First-principles data

HSE predicts that the (010) surface of InAlSe2 (space group P-1) (20.2 Å film) has a computed lowest direct bandgap of 1.757 eV.
r2SCAN+D3(BJ)-ATM gives MgIn₂Po₄ (space group I4̄2m, no. 121) a computed lowest direct bandgap of 0.340 eV.
HSE gives Rb₅H₃Cl₂(100) (space group C2/m, no. 12) (12.5 Å film) a computed lowest direct bandgap of 3.273 eV.
HSE06+D3 predicts that Hf₄ZrS₈Te₂ (space group C2/m, no. 12) has a computed lowest direct bandgap of 0.694 eV.
r2SCAN+D3(BJ)-ATM predicts that a 2D sheet of ZrF₄ (space group Ccce, no. 68) (2 layers) has a computed lowest direct bandgap of 6.294 eV.
HSE gives LiPF₆(110) (space group Fm3̄m, no. 225) (12.9 Å film) a computed lowest direct bandgap of 9.443 eV.
HSE predicts that MgInBr₃(010) (space group Pnma, no. 62) (5.9 Å film) has a computed lowest direct bandgap of 4.179 eV.
r2SCAN+SOC predicts that Ag₂CdGeSe₃Te (space group Cm, no. 8) (remark: doubtful: the gap is so narrow that the bands may be crossed or inverted) has a computed lowest direct bandgap of 0.141 eV.